non-crystalline Si0.103C0.808N0.09:H (22 at.% H, density 1.987 g/cm³) | r2SCAN+rVV10 (remark: a learned potential made the glass) | p: 0.6 GPa
non-crystalline Ge-doped In2O3 (12 cation % Ge) | r2SCAN with HSE06's shift (remark: a learned potential made the glass) | index of refraction at 633 nm: 2.081
non-crystalline germanium-silicon-tellurium (42 at.% Ge, 22 at.% Si and 36 at.% Te) | r2SCAN+rVV10 (remark: a learned potential made the glass) | harmonic vibrational heat capacity per unit mass at 500 K: 0.293 J/(g K) | harmonic vibrational heat capacity per unit mass at 600 K: 0.296 J/(g K)
non-crystalline La2Hf2O7, Mo_Hf defect, averaged over sites | HSE06 (remark: this method failed its lab check; a learned potential made the glass) | ε(2+/+) − Ev: 2.29 eV | Ec − ε(2+/+): 3.04 eV | ε(+/0) − Ev: 3.05 eV | Ec − ε(+/0): 2.28 eV | ε(0/−) − Ev: 3.65 eV | Ec − ε(0/−): 1.68 eV